Simulation summary

Cd6S5Te(100) surface [C2, monoclinic], 6.3 Å thick layer
functional: HSE06@PBE
CBM depth below vacuum: 3.85 eV

Al6PAs5(010) surface [Cm, monoclinic], 12.0 Å thick layer
functional: HSE06 hybrid DFT
CBM depth below vacuum: 4.18 eV

HfTlS2Cl(010) surface [P21/m, monoclinic], 12.8 Å thick layer
functional: MS1
CBM depth below vacuum: 4.19 eV

Pb3Sn2SeTe4 [I4/mmm], (001) surface, 15.8 Å film
functional: r2SCAN+rVV10
CBM depth below vacuum: 3.55 eV

EuHBr(100) surface [P4/nmm, tetragonal], 4.1 Å thick layer
functional: PBEsol+SOC
CBM depth below vacuum: 2.96 eV

K2SCl4Br2(101) surface [I4/m, tetragonal], 11.3 Å thick layer
functional: HSE06 hybrid DFT
CBM depth below vacuum: 3.91 eV

BaAs2P(001) surface [C2/m, monoclinic], 9.0 Å thick layer
functional: HSEsol
CBM depth below vacuum: 2.11 eV

Sr2Zn2GeSn(11-20) surface [P-6m2, hexagonal], 8.9 Å thick layer
functional: HSE06 hybrid DFT
remark: doubtful: this k-mesh is coarse for a metal
CBM depth below vacuum: 3.01 eV

PdTeI(001) surface [P42/mmc, tetragonal], 11.2 Å thick layer
functional: HSE06 hybrid DFT
CBM depth below vacuum: 5.47 eV

ZnBeS2(100) surface [Pna21, orthorhombic], 12.4 Å thick layer
functional: HSE06 hybrid DFT
CBM depth below vacuum: 2.55 eV

PtCaAs(110) surface [Pmc21, orthorhombic], 11.7 Å thick layer
functional: EV93
CBM depth below vacuum: 3.12 eV

NaLi2CrO4 [I-42m], (100) surface, 7.5 Å film
functional: HSE06 hybrid DFT
remark: doubtful
CBM depth below vacuum: 5.10 eV